Simulation summary

Re [P6_3/mmc], fluorine interstitial defect (F_i), at 1 bar F2, assuming no compound formation | r2SCAN (remark: not checked against measurements) | log10 of the fluorine solubility (atoms per host atom) at 100 °C: -28.7 | log10 of the fluorine solubility (atoms per host atom) at 400 °C: -17.9 | log10 of the fluorine solubility (atoms per host atom) at 800 °C: -12.9
Co [P6_3/mmc], vacancy-trapped fluorine, ferromagnetic, equilibrium vacancy concentration, p(F2) = 1 bar, assuming no compound formation | RPBE (remark: not checked against measurements) | log10 of the fluorine solubility (atoms per host atom) at 100 °C: -13.4 | log10 of the fluorine solubility (atoms per host atom) at 400 °C: -8.8 | log10 of the fluorine solubility (atoms per host atom) at 800 °C: -6.6
WSi2 [I4/mmm], fluorine interstitial defect (F_i), at 1 bar F2, assuming no compound formation | r2SCAN (remark: not checked against measurements) | log10 of the fluorine solubility (atoms per host atom) at 100 °C: -42.9 | log10 of the fluorine solubility (atoms per host atom) at 400 °C: -25.6 | log10 of the fluorine solubility (atoms per host atom) at 800 °C: -17.5
Ti2AlC [P6_3/mmc], fluorine interstitial defect (F_i), in equilibrium with HF and H2 at 1 bar each, compound phases excluded | r2SCAN (remark: not checked against measurements; beyond the dilute limit, so only a formal value) | log10 of the fluorine solubility (atoms per host atom) at 100 °C: 1.4 | log10 of the fluorine solubility (atoms per host atom) at 400 °C: -1.3